First-principles data

| Compound | Space group | System | Functional | Remark | Result |
|---|---|---|---|---|---|
| cubic ZrOS | - | vacant oxygen site | HSE06 hybrid DFT | further charges may be stable | transition level above valence band (+2/+1) 1.77 eV; transition level below conduction band (+2/+1) 1.77 eV; transition level above valence band (+1/0) 2.28 eV; transition level below conduction band (+1/0) 1.26 eV |
| La6AsTe3S2 | C2/m | (10-1) surface, ending in 3 La over AsTe3S2 | r2SCAN+rVV10 | - | work function 2.6 eV |
| Sr2YSbO6 | P21/c | Mg on Y's site | r2SCAN with HSE06 band edges | - | unpaired electrons (charge +2) 1; unpaired electrons (charge +1) 0.00; unpaired electrons (charge 0) 1; unpaired electrons (charge -1) 0.00 |
| CsN3O4 | Pca2_1, orthorhombic | (010) surface, Cs-terminated, with O, O and N beneath, from the bulk band edges | r2SCAN meta-GGA | - | ionization energy 6.1 eV |